Calculated properties

r²SCAN+rVV10 predicts that CsSmTe2 [R-3m] (remark: 4f levels left out) has an E above hull of 0.0 meV atom⁻¹, a ρ of 5.57 g cm⁻³ and a DFT+SOC formation energy of -1.668 eV per atom.
DFT (r2SCAN) predicts that NaSm(SeO3)(SeO4) [P2_1/c, #14] (remark: 4f levels left out) has an E above hull of 0.0 meV atom⁻¹ and a ρ of 4.85 g cm⁻³.